Formula, Symmetry, System, Theory, Remark, Result
Th2S3-type titanium(III) oxide, -, "point defect Hf_{Ti} (site 2 of 2), with 6.25% hafnium", r²SCAN, -, computed gap between filled and empty levels 0.180 eV
monoclinic Au8Zn2Sn, C2/m, -, HSE06, doubtful: it includes the strain energy of another functional's geometry, energy of formation -0.1 eV/atom
orthorhombic palladium tetrafluoride (PdF4), Cmce, "2D form, 2 layers thick", rVV10, -, cleavage energy 0.3 J/m2
monoclinic TaTiCoRu5, Pm, -, PBEsol, -, energy of formation -0.2 eV/atom
(001)-oriented tetragonal IrPt8 surface, I4/mmm, 7.8 Å thick layer, HSE06, -, computed band gap 0.0 eV
rhombohedral Mg2Pt3Si, R-3m, "point defect Ca_{Mg}, 1 out of 8", r²SCAN, -, substitution energy -0.5 eV
CdZn3Se2Te2, P3m1, "(11-20) surface, 8.4 Å film", r2SCAN+D3(BJ)-ATM, -, electron affinity 3.5 eV
monoclinic Ba4N4ClF, C2, -, PET-MAD-S 1.6 (machine-learned potential), -, energy of formation -1.6 eV/atom
rhombohedral Sr4CaAl9, R-3m, -, BLYP, -, density of states within about 0.4 eV of the Fermi level 0.452 states/eV per atom
tetragonal WNi8, I4/mmm, -, MEAM (force field), -, shear modulus (Hill average) 98.56 GPa; Young's modulus (Hill average) 259.1 GPa; elastic constant C11 391.0 GPa; elastic constant C12 116.6 GPa; elastic constant C13 196.2 GPa; elastic constant C33 296.0 GPa
CdZn3S3Se, Cm, "(010) surface, 3.9 Å film", N12-SX, -, electron affinity 2.8 eV
orthorhombic In3Al2As3Sb2, Imm2, -, PBEsol, -, shear modulus (Hill average) 27.30 GPa; Young's modulus (Hill average) 70.26 GPa; Poisson's ratio (Hill average) 0.287; Vickers hardness (empirical estimate) 4.122 GPa; longitudinal speed of sound in a polycrystal 4.242 km/s; transverse speed of sound in a polycrystal 2.319 km/s
monoclinic Co2Mn3O8, C2/m, -, HSE06, -, lattice constant a 9.655 Å; lattice constant b 5.690 Å; lattice constant c 4.864 Å
monoclinic In3Ga3S2Te4, Cm, "2D form, layer count 1", HSE06+D3, -, ionization energy 5.8 eV
monoclinic Ga2Al5N7, C2/m, -, r2SCAN+D3(BJ)+SOC, -, volume 8 Å³/atom
monoclinic Bi2Sb4S4Te5, Cm, "2D form, 2 layers thick", r2SCAN+D3(BJ), -, electron affinity 4.6 eV
cubic CrAsSe, P213, "point defect Va_{Cr}^0, 24-atom cell, chemical potentials of the pure elements", HSE06, -, defect formation energy 3.9 eV
(001)-oriented tetragonal Sc5CN4 surface, I4/m, 9.0 Å thick layer, PBEsol, -, surface energy 1.4 J/m2
orthorhombic TaNb2W4Mo, Pmmm, "point defect W_{Nb}^0, 32-atom cell, chemical potentials of the pure elements", r2SCAN+SOC, -, defect formation energy 0.0 eV
orthorhombic Ti3Ir2NiGaSi2, Amm2, -, MVS, -, density of states within about 0.4 eV of the Fermi level 0.605 states/eV per atom
tetragonal BaSrAgSbO6, I-4, -, PBEsol, doubtful, mean electron mass 1.59 m_e
MgYPd2, P4/mmm, -, PET-OMat-S (machine-learned potential), -, elastic constant C44 33.85 GPa; Poisson's ratio (Hill average) 0.348; longitudinal speed of sound in a polycrystal 4.165 km/s; transverse speed of sound in a polycrystal 2.011 km/s; elastic Debye temperature 251.7 K
Ba2SrLa4O9, R3, -, MACE-MPA-0 (machine-learned potential), -, shear modulus (Hill average) 28.82 GPa; Young's modulus (Hill average) 77.76 GPa; elastic constant C11 140.7 GPa; elastic constant C12 75.58 GPa; elastic constant C13 47.36 GPa; elastic constant C33 152.2 GPa
rhombohedral Mo2Cr3Fe, R-3m, -, PBEsol, -, volume 12 Å³/atom